formula & space group & system & method & remark & surface energy [J m-2] \\
\hline
ZrCd (110) surface & P4/nmm & 8.7 Å film & GGA-PBEsol & - & 1.46 \\
PdNi2Au3Sn6 & P-3m1 & (10-10) surface, 10.7 Å film & GGA-PBEsol & - & 0.96 \\
MgPd5Zn2 & I4/mmm & (100) surface, 8.2 Å film & r²SCAN+D3(BJ)+SOC & doubtful: it includes the strain energy of another functional's geometry & 1.92 \\
InGa$_4$AsSb$_4$ (11$\bar{2}$0) surface & R3m & 8.6 Å film & r2SCAN meta-GGA & - & 0.47 \\
YB$_2$C (100) surface & Pbam & 6.7 Å film & DFT-LDA & doubtful: it includes the strain energy of another functional's geometry & 2.92 \\
Rb2TcCl2Br4 & I4/mmm & (101) surface, 17.5 Å film & DFT-LDA & - & 0.20 \\
MgCd$_2$S$_3$ (010) surface & Immm & 10.7 Å film & r2SCAN meta-GGA & - & 0.42 \\
Ca$_2$MnN$_3$ (001) surface & P$\bar{1}$ & 17.3 Å film & GGA-PBEsol & - & 1.05 \\
Pd$_3$PtGe$_2$ (001) surface & C2/c & 7.6 Å film & BLYP & doubtful: it includes the strain energy of another functional's geometry & 0.77 \\
LuAlSi & Cmcm & (100) surface, 7.9 Å film & r2SCAN meta-GGA & - & 1.44 \\
KNaZnO$_2$ (001) surface & C2/c & 8.9 Å film & r²SCAN+D4 & - & 0.62 \\
SrYAgSTe$_2$ (010) surface & Cmcm & 21.4 Å film & r2SCAN meta-GGA & - & 0.56 \\
Mo$_3$Cr (110) surface & P4/mmm & 8.7 Å film & HSE06 hybrid DFT & doubtful: it includes the strain energy of another functional's geometry & 3.29 \\
SrMgSn (100) surface & Pnma & 12.1 Å film & SCAN+rVV10 & doubtful: it includes the strain energy of another functional's geometry & 1.08 \\
Ba3O2 & I41md & (110) surface, 5.5 Å film & GGA-PBEsol & - & 0.28 \\
RuIrNi2Al4 & R-3m & (11-20) surface, 6.2 Å film & MACE-MPA-0 (machine-learned potential) & - & 1.68 \\
Mg$_2$Ni$_4$C (001) surface & I4$_1$/amd & 11.2 Å film & MACE-MPA-0 (machine-learned potential) & - & 1.50 \\
Heusler Co2MnGa & Fm-3m & (110) surface, 4.0 Å film & GGA-PBEsol & - & 2.41 \\
Hf$_2$Ni$_2$Sn (100) surface & P4$_2$/mnm & 7.0 Å film & r2SCAN meta-GGA & - & 2.02 \\
Fe$_2$PtPd (110) surface & P4/mmm & 5.7 Å film & GGA-PBEsol & - & 2.36 \\
Pt$_4$CuAl$_3$ (100) surface & Fmmm & 7.9 Å film & r2SCAN meta-GGA & - & 1.78 \\
TiNbCN (110) surface & I4$_1$md & 7.7 Å film & BEEF-vdW & doubtful: it includes the strain energy of another functional's geometry & 2.99 \\
Fe$_7$GaAl$_4$ (10$\bar{1}$0) surface & P$\bar{3}$m1 & 10.5 Å film & GGA-PBEsol & - & 2.45 \\
Ti3Ir2Pt & P4/mmm & (101) surface, 11.1 Å film & SevenNet-l3i5 (machine-learned potential) & - & 1.68 \\
TaNi4Ga & C2/m & (010) surface, 15.5 Å film & GGA-PBEsol & - & 2.67 \\
MoFe$_2$Pt$_3$ (101) surface & P4/mmm & 10.5 Å film & HSE06 hybrid DFT & doubtful: it includes the strain energy of another functional's geometry & 2.24 \\
Hg$_3$SeTe$_2$ (010) surface & Imm2 & 20.3 Å film & vdW-DF2 & doubtful: it includes the strain energy of another functional's geometry & 0.15 \\
Mg$_2$ZnN$_2$ (100) surface & C2/m & 18.5 Å film & r2SCAN meta-GGA & - & 1.30 \\
Sr$_2$BiF$_2$ (101) surface & I4/mmm & 15.5 Å film & HSE06 hybrid DFT & doubtful: it includes the strain energy of another functional's geometry & 0.57 \\
YScO3 & Pnma & (001) surface, 5.4 Å film & GGA-PBEsol & - & 1.44 \\
Ir$_3$Zn$_7$ (100) surface & C2/m & 13.3 Å film & HSE06 hybrid DFT & doubtful: it includes the strain energy of another functional's geometry & 1.80 \\
MgYPd (10$\bar{1}$0) surface & P$\bar{6}$2m & 12.8 Å film & PET-MAD-S 1.6 (machine-learned potential) & - & 1.21 \\